DFT results

When ScNi2Si2 [I4/mmm] is calculated with PBE, the crystallographic density Dx is 5.18 g/cm³, the energy relative to competing phases is -36 meV/atom, the E_coh per atom is 5.34 eV per atom and the Fermi-level density of states is 0.71 per eV per atom. We ran r2SCAN+rVV10 on Rb3Au3P2 [R-3m] and found that its crystallographic density Dx is 6.67 g/cm³, its energy relative to competing phases is -51 meV/atom and its E_coh per atom is 3.18 eV per atom. When Na4BaAsP [R3m] is calculated with r2SCAN+rVV10, the crystallographic density Dx is 3.09 g/cm³, the energy relative to competing phases is 24 meV/atom and the E_coh per atom is 2.62 eV per atom. We ran r2SCAN+rVV10 on Al5AsO9 [P-3] and found that its crystallographic density Dx is 4.01 g/cm³, its energy relative to competing phases is 11 meV/atom and its E_coh per atom is 6.18 eV per atom. When alpha-quartz GeO2 [P3_121] is calculated with r2SCAN+rVV10, the crystallographic density Dx is 4.39 g/cm³ and the E_coh per atom is 5.05 eV per atom. Experiment gives it a density of 4.23 g/cm³ (hexagonal, 298 K) and a cohesive energy of 4.9094 eV per atom (hexagonal, 0 K). We ran r2SCAN on MgPd2Ag [Fm-3m] and found that its crystallographic density Dx is 9.04 g/cm³, its E_coh per atom is 3.63 eV per atom and its Fermi-level density of states is 0.169 per eV per atom. When ordered Cs0.5Li2.5Sb [R-3m] is calculated with r2SCAN, the crystallographic density Dx is 3.50 g/cm³ and the E_coh per atom is 2.38 eV per atom. We ran r2SCAN+rVV10 on Cs2GeSbAs [Ima2] and found that its crystallographic density Dx is 4.46 g/cm³, its energy relative to competing phases is 31 meV/atom and its E_coh per atom is 2.80 eV per atom. We ran r2SCAN+rVV10 on CsGeI3 [R3m] and found that its crystallographic density Dx is 4.63 g/cm³ and its E_coh per atom is 2.77 eV per atom. We ran r2SCAN on LuPdCd [P-62m] and found that its crystallographic density Dx is 10.59 g/cm³, its energy relative to competing phases is -4 meV/atom, its E_coh per atom is 3.86 eV per atom and its Fermi-level density of states is 0.67 per eV per atom. We ran r2SCAN+rVV10 on LaSe2 [P21/c] and found that its crystallographic density Dx is 6.33 g/cm³, its energy relative to competing phases is -11 meV/atom and its E_coh per atom is 5.25 eV per atom. We ran r2SCAN on Cu2SiSeS2 [Imm2] and found that its crystallographic density Dx is 4.45 g/cm³, its energy relative to competing phases is 3 meV/atom and its E_coh per atom is 3.97 eV per atom.